How well do first-principles methods describe LuNi4Au (F-43m)?

Lattice constant a. Calculations give 6.845 Å with DFT-r2SCAN. In the lab it is 6.948 Å (MgSnCu4 type, X-ray powder diffraction).